Calculations on Cu$_2$MgSiSe$_2$S$_2$ [C2] with DFT (r2SCAN) yield a rms displacement along one axis at 298 K (Cu) of 0.128 Å, a rms displacement along one axis at 298 K (Mg) of 0.118 Å, a rms displacement along one axis at 298 K (Si) of 0.087 Å, a rms displacement along one axis at 298 K (Se) of 0.097 Å and a rms displacement along one axis at 298 K (S) of 0.096 Å. With hybrid DFT (HSE06), we obtain for a nickel substitutional on gallium in Ga$_2$GeTe [I$\bar{4}$2d] a transition level above valence band (-1/-2) of 0.92 eV and a transition level below conduction band (-1/-2) of 0.22 eV.